Computed values

baddeleyite-type hafnia, Pd on the Hf site, charge -3, spin 1/2, about C1 symmetry, nucleus: O with 3 Hf at 2.11 to 2.16 Å and 1 Pd at 2.26 Å, 2.26 Å from the atom with the most spin | HSE06 | isotropic ¹⁷O hyperfine coupling a -54.4 MHz | axial ¹⁷O hyperfine coupling b (A∥ = a + 2b) -11.9 MHz | quadrupole coupling eQVzz/h of ¹⁷O 1.34 MHz | field-gradient asymmetry η 0.77 | net spin on the atom (in its Voronoi cell) 0.069 electrons | net s spin on the atom (in its PAW sphere) 0.006 electrons
α-aluminum oxide (R-3c), Ag on the Al site, charge +1, spin 1/2, about C1 symmetry, nucleus: O with 3 Al at 1.86 to 1.99 Å and 1 Ag at 1.96 Å, 1.96 Å from the atom with the most spin | HSE06 | isotropic ¹⁷O hyperfine coupling a -9.80 MHz | axial ¹⁷O hyperfine coupling b (A∥ = a + 2b) -4.81 MHz | quadrupole coupling eQVzz/h of ¹⁷O -7.76 MHz | field-gradient asymmetry η 0.41 | net spin on the atom (in its Voronoi cell) 0.022 electrons | net s spin on the atom (in its PAW sphere) 0.001 electrons